Simulation summary

Formula  Symmetry  Method  Mean atomic volume [A^3/atom]
hexagonal LaYZn2Ge2 (lanthanum yttrium zinc germanide)  P6_3/mmc  DFT-r2SCAN  21.6
monoclinic Cs1 O6 Se2 Sm1  C2/c  DFT-r2SCAN  17.6
tetragonal Zr-Fe-Al compound Zr4Fe3Al16  P4/mmm  DFT-r2SCAN  16.2
monoclinic Ti-V-Ga compound TiV3Ga2  C2/m  DFT-r2SCAN  14.5
monoclinic La-Ni-Sn compound La4Ni2Sn5  C2/m  DFT-r2SCAN  26.2
monoclinic Pd-Ga-Al compound Pd2GaAl  P2_1  DFT-r2SCAN  14.5
trigonal BaInGe (barium indium germanide)  P3m1  DFT-r2SCAN  31.8
cubic Ni-Ga-Sn compound NiGaSn  F-43m  DFT-r2SCAN  17.2
AgCoF4  Cmmm  r2SCAN+U  13.8
trigonal SrMgCdBr6 (strontium magnesium cadmium bromide)  P-31c  r2SCAN+rVV10  30.6
Zr3Pd7Si4  C2/m  DFT-r2SCAN  15.8
orthorhombic H1 I3 K1 Rb1  Cmcm  r2SCAN+rVV10  41.1